| Crystal | System | Method | dTS(C-H), breaking bond [Å] | Imaginary frequency of the transition state (magnitude, rigid slab) [cm⁻¹] | net Bader charge of the adsorbate at the transition state [e] | ZPE correction to the forward barrier [eV] |
|---|---|---|---|---|---|---|
| CH₃CH₂I(ads) → CH₃CHI(ads) + H(ads) on Ir(111) with 1.9 nm⁻² of preadsorbed hexafluoroacetylacetonate | 1.61 nm² cell, hfac: hexafluoroacetylacetonate | rev-vdW-DF2 | 1.33 | 375 | 0.42 | -0.11 |
| surface reaction CH₂NH₂* → CHNH₂* + H* over θ-CuAl₂(101) (Al/Cu termination) | - | rev-vdW-DF2 | 1.80 | 951 | -1.19 | -0.16 |
| reaction Ru(PhEt)(chd)* → Ru(cyclo[C(CH2CH2)CHCHCHCHCH])(chd)* + H* on Ru(10-15) precovered with 1.2 PhEt per nm² | 1.69 nm² cell, PhEt: ethylbenzene, chd: 1,3-cyclohexadiene | rev-vdW-DF2 | 1.53 | 951 | -1.03 | -0.15 |
| reaction Rh(EtCp)(cod)* → Rh(cyclo[CCH2CH2CHCHCH2CH2CH])(EtCp)* + H* on Rh(211) precovered with 7.3 CO per nm² | 1.78 nm² cell, cod: 1,5-cyclooctadiene | rev-vdW-DF2 | 1.54 | 810 | 0.56 | -0.24 |
| the reaction cyclo[CH2CH2CH2CH2CH2CH2CH2CH]* → cyclo[CH2CH2CH2CH2CH2CH2CHCH]* + H* on Al/Cu-terminated η2-CuAl(001) (axes b < c < a) | - | rev-vdW-DF2 | 1.90 | 250 | -0.81 | -0.13 |